When Ce(CH4N2O)(H2O)7³⁺ (aq) (dodecahedral, doublet, ligand bound by 1 carbonyl O; ligand, in any protonation state: urea) is calculated with ωB97M-V/SMD//B3LYP-D4 with no outer waters, the Ce–ligand carbonyl O Wiberg bond index is 0.46, the min. Ce–O(aqua) Wiberg bond order (WBO) is 0.28 and the maximum cerium–water bond order (Wiberg) is 0.31.